Simulation summary

* (0001) slab in vacuum with 7 cation layers cleaved from bulk wurtzite ZnO (space group P6_3mc), 2×2 cell, with 2 × (OH⁻ added on the positive face and H⁺ added on the negative face), doped with 1 Ca for Zn per 36 Å² cell, dopants in the outermost cation layer at the polarization's positive face: PBEsol on r²SCAN+rVV10 geometries (remark: the same calculation in r2SCAN+rVV10 missed its lab check) Ca segregation energy relative to the film center, negative when favorable -1.148 eV per Ca